DFT results

Compound & Symmetry & Case & Method & Result \\
\hline
rock-salt CaS & - & ion: Bi3+ & r²SCAN with spin-orbit coupling, ΔSCF scaled to measurement & A-band excitation energy of Bi(III) 3.08 eV \\
LaGaTeO$_6$ & P$\bar{3}$1c, No. 163 & ion: Bi3+ & r²SCAN with spin-orbit coupling, ΔSCF scaled to measurement & A-band excitation energy of Bi(III) 3.982 eV; E$_{em}$(Bi³⁺) 3.89 eV \\